{"compound": "AuAg2Sn2", "space_group": "Pmma", "method": "PET-OMat-S (machine-learned potential)", "volume [Å³ per atom]": 22}